- NH3(a) + O(a) → NH2(a) + OH(a) on NiAl(100) (Al-terminated): harmonic transition-state theory on optB88-vdW//rev-vdW-DF2 (remark: the same calculation in rev-vdW-DF2 missed its lab check on barriers; a lower minimum lies just before the saddle) log10 of the forward rate coefficient in s⁻¹ per surface site at 200 °C, for unit coverages of the reactants 12.6, log10 of the forward rate coefficient in s⁻¹ per surface site at 300 °C, for unit coverages of the reactants 12.4, log10 of the forward rate coefficient in s⁻¹ per surface site at 400 °C, for unit coverages of the reactants 12.3